Simulation summary

Compound & Space group & System & Theory & Density of states within about 0.4 eV of the Fermi energy [states/eV per atom] \\
\hline
RhPdCuIn & F-43m & Ru substituting for Rh, 1 in 8 & WC & 0.486 \\